DFT results

Compound	Space group	Case	Method	Result
Pd2InS3	P-3m1, No. 164	point defect C_{S}, substituted fraction x = 1/18	r2SCAN	N(E) within ~0.4 eV of EF 0.332 states/eV per atom
MoIr2Co	Cmcm, No. 63	point defect Ir_{Mo}^×, 32-atom simulation cell	PBEsol	N(E) within ~0.4 eV of EF 0.942 states/eV per atom; near-EF spin polarization 0.32 %; net μ_spin per cell 0.491 μ_B; largest local magnetic moment (spin contribution) 0.285 μ_B